Simulation summary

compound & space group & system & method & length of the most stretched Mo–Si bond at 17.5% shear strain [Å] & length of the most stretched Mo–Si bond at 21% shear strain [Å] & length of the most stretched Mo–Si bond at 24.5% shear strain [Å] & length of the most stretched Mo–Si bond at 28% shear strain [Å] \\
\hline
Mo$_3$Si & Pm$\bar{3}$n, cubic & Cr3Si-type structure, in shear on (001) along [010], other stresses relaxed & r²SCAN & 2.996 & 3.068 & 3.144 & 3.220 \\